At the DFT (r2SCAN) level, SiS2 in P6322 shows a lowest q = 0 optical phonon frequency ν_opt (minus sign if imaginary) of -165.6 cm^-1, a one-third of the trace of the high-frequency dielectric tensor of 4.640, a direction-averaged n(0) of 2.154 and a birefringence n∥ − n⊥ relative to the optic axis of 0.131. According to DFT (PBEsol), pyrite-type O2Zn (+3% (001) biaxial strain, out-of-plane dimension fixed) has a lowest q = 0 optical phonon frequency ν_opt (minus sign if imaginary) of 119.3 cm^-1. According to MACE-MPA-0 (machine-learned potential), the Ba-Mg-Au compound BaMgAu2 in R-3m has a lowest q = 0 optical phonon frequency ν_opt (minus sign if imaginary) of 59.47 cm^-1. At the DFT (PBEsol) level, ordered Hg0.8Zn0.2Se0.4Te0.6 in R3m shows a lowest q = 0 optical phonon frequency ν_opt (minus sign if imaginary) of 16.87 cm^-1. According to rev-vdW-DF2, TiGe (titanium germanide) in P4/mmm has a lowest q = 0 optical phonon frequency ν_opt (minus sign if imaginary) of 136.5 cm^-1. At the hybrid DFT (HSE06) level, ordered In0.5Al1.5NAs in P3m1 (lattice fixed to that of GaAl3N2As2) shows a lowest q = 0 optical phonon frequency ν_opt (minus sign if imaginary) of 44.37 cm^-1. According to hybrid DFT (HSE06), stannite Cu2GeS4Zn (-1.5% (001) biaxial strain, out-of-plane dimension fixed) has a lowest q = 0 optical phonon frequency ν_opt (minus sign if imaginary) of 80.62 cm^-1. At the DFT (r2SCAN) level, PbO2 (lead oxide) in I4_1/amd (+3% (100) biaxial strain) shows a lowest q = 0 optical phonon frequency ν_opt (minus sign if imaginary) of 84.05 cm^-1.